Simulation summary

With PET-OMAD-S (machine-learned potential), we obtain for the CuRhYLa(110) surface in F-43m, no. 216 (12.3 Å film) a surface energy σ of 0.83 J m-2.

With DFT-PBEsol, we obtain for the Ga3P2As(010) surface in Cc, no. 9 (11.7 Å film) a surface energy σ of 0.79 J m-2.